First-principles data

We ran r2SCAN on r2SCAN+rVV10 geometries on an O atom (in C4H10AlO; bonded to C and Al; accepting an H bond from O) of the adsorbed product of the step O-H* + AlMe2(OiPr) → O-AlMe(OiPr)* + CH4 on α-cristobalite SiO$_{2}$(101) surface with 4.9 single silanol groups per nm² (0.61 nm⁻² coverage) (remark: the product may have lower forms) and found that its ground-state QTAIM charge of O is -1.37 e, its Bader atomic charge q(O) in the core-hole final state, hole charge counted is -0.78 e and its adsorbate Bader electron gain in the core-hole state (overstates charge transfer) is 0.12. When a surface O atom (bonded to H and Hf, and to W of the adsorbate; donating an H bond to O; 0.1 Å above the adsorbate-free surface's top heavy atom) beside intact adsorbed WF6 on surface-hydroxylated m-HfO$_{2}$($\bar{1}$11) (2.3 OH_t and 2.3 OH_br per nm²) (0.76 nm⁻² coverage) is calculated with r2SCAN on r2SCAN+rVV10 geometries, the ground-state QTAIM charge of O is -1.23 e and the Bader atomic charge q(O) in the core-hole final state, hole charge counted is -0.97 e. When the (C$_\text{O}$–H$_\text{i}$) defect complex in sapphire (Al$_{2}$O$_{3}$) (charge state +1) is calculated with DFT-r2SCAN, the mean QTAIM charge q(O) of 2 atoms 2.7 Å from the centre of the defect is -1.67 e, the Bader atomic charge at a single O site (distance to defect centre: 2.8 Å) is -1.68 e, the Bader atomic charge at a single Al site (distance to defect centre: 2.8 Å) is 2.51 e, the Bader atomic charge at a single Al site (distance to defect centre: 2.9 Å) is 2.51 e, the Bader atomic charge at a single O site (distance to defect centre: 3.0 Å) is -1.66 e and the mean QTAIM charge q(O) of 2 atoms 4.2 Å from the centre of the defect is -1.67 e.